Computed values

BiSCl (P3m1), on the lattice of BiSBr / rVV10 / lowest optical-branch frequency at the BZ center (negative for an imaginary mode) 91.78 cm-1
hexagonal Cs1 S4 Tl1 Y2 (P-6m2, no. 187) / PBEsol / elastic tensor component C13 29.62 GPa / elastic tensor component C33 91.02 GPa / elastic tensor component C44 26.04 GPa / Poisson's ratio νH in the Hill approximation 0.265 / vL (polycrystal) 4.086 km/s / vt (polycrystal) 2.312 km/s
monoclinic Ge1 Ni8 Sn1 (C2/m, no. 12) / MACE-MPA-0 (machine-learned potential) / lowest optical-branch frequency at the BZ center (negative for an imaginary mode) 77.15 cm-1
orthorhombic Ag1 Te1 Tl1 (Pnma, no. 62), (001) in-plane biaxial strain of +0.8% / PBE0 / computed Eg 1.69 eV
tetragonal Al2 B1 La1 Os2 (P4/mmm, no. 123) / MS-PBEl / ΔHf -0.50 eV/atom
AtCl3 (Cmc21), +1.8% shear strain between [100] and [001] / rVV10 (remark: doubtful: it relaxed to a cell whose proportions differ from the given one's by over 8%) / lowest optical-branch frequency at the BZ center (negative for an imaginary mode) 39.23 cm-1
orthorhombic Li1 Mg1 O3 Tl1 (Imm2, no. 44) / MACE-MPA-0+D3(BJ) (machine-learned potential) / isotropic shear modulus μ (Hill approximation) 40.95 GPa / VRH Young's modulus 107.9 GPa / Poisson's ratio νH in the Hill approximation 0.317 / vL (polycrystal) 4.653 km/s / vt (polycrystal) 2.408 km/s / Debye characteristic temperature from elastic data 359.6 K
SiGe (Pmma) / r2SCAN / computed Eg^dir 0.796 eV
orthorhombic Mg1 Ni1 Pt2 (Cmmm, no. 65), +2.25% shear deformation between [010] and [100] / LDA / density of states within about 0.2 eV of the Fermi energy 1.020 states/eV per atom / avg. Fermi velocity vF 3.458 10⁵ m/s / maximum spin magnetic moment on a single atom 0.000 Bohr magnetons
trigonal Ag1 Cs1 F6 Hf1 (P312, no. 149), +6.75% shear deformation between [1-100] and [11-20] / HSE06 / lowest optical-branch frequency at the BZ center (negative for an imaginary mode) 33.80 cm-1
orthorhombic Al1 Cu4 (Cmmm, no. 65) / r2SCAN+D4+SOC / volume 13.4 Å³/atom
tetragonal Cd4 Se5 Sn1 (I-4, no. 82), (001) in-plane biaxial strain of +2% / LDA / volume 29.6 Å³/atom